First-principles data

According to r2SCAN ΔSCF, a defect pair of an arsenic-site vacancy and substitutional carbon on the arsenic site in zinc-blende AsGa (charge 0, atom: Ga with 1 C at 1.98 Å and 2 As at 2.46 Å, 2.0 Å from the defect) (remark: such values missed their lab check, which had only other elements; one k-point can split like atoms by about 0.3 eV) has a core-level Ga 2p binding-energy shift (relative to the perfect crystal) of 0.42 eV, an initial-state part of the Ga 2p shift (relative to the perfect crystal) of 0.37 eV and a final-state (screening) part of the Ga 2p shift (relative to the perfect crystal) of 0.05 eV.

According to HSE06 ΔSCF on r2SCAN geometries, a Ga atom (neighbours O at 1.84, 1.92, 1.97 and 2.02 Å; H at 1.71 Å; nearest metal Ga at 2.87 Å; 1.7 Å from the defect) at an O vacancy holding one H (charge +1; as H on metal; the missing O was bonded to 3 Ga; nearest metals Ga at 1.7 Å, Ga at 1.9 Å, Ga at 2.5 Å, Ga at 3.1 Å and Ga at 3.5 Å) in Ga2O3 in the amorphous state (remark: not checked against measurements; a learned potential made the glass; without the cell's charged background, about 0.2 eV higher per unit of positive charge) has a core-level Ga 2p binding-energy shift (relative to its element's mean in the defect-free film) of 0.57 eV.